Simulation summary

crystal & space group & theory & remark & result \\
\hline
ScB3N4 & Pm & DFT (r2SCAN) & - & highest Γ-point phonon frequency of the simulation cell 1202 cm-1 \\
La₂SrF₈ & C2/m, No. 12 & DFT (PBEsol) & - & highest Γ-point phonon frequency of the simulation cell 419.7 cm-1 \\
HgCd₂SeS₂ & Imm2, No. 44 & DFT (PBEsol) & doubtful: it relaxed to a cell whose proportions differ from the given one's by over 8% & highest Γ-point phonon frequency of the simulation cell 277.8 cm-1 \\
In₂SrBa₂As₂P₂ & Cm, No. 8 & PBE0 & - & highest Γ-point phonon frequency of the simulation cell 302.8 cm-1; formation energy referenced to the C2/m phases of Ba₂SrIn₂As₄ and Ba₂SrIn₂P₄ 3.878 meV per atom \\